DFT results

With HSE06, we obtain for Hf3Pt2NiAl3 in P-62m (+2.4% uniaxial strain along [0001]) a theoretical energy gap of 0.00 eV.
Calculations on Hg3S2Se in P6_3mc with B1WC yield a theoretical energy gap of 0.00 eV.
Calculations on TcCuF6 in R-3 with r2SCAN+rVV10 yield a theoretical energy gap of 0.00 eV.
With PBEsol+SOC, we obtain for CsBe4As2P in C2/m a theoretical energy gap of 0.00 eV.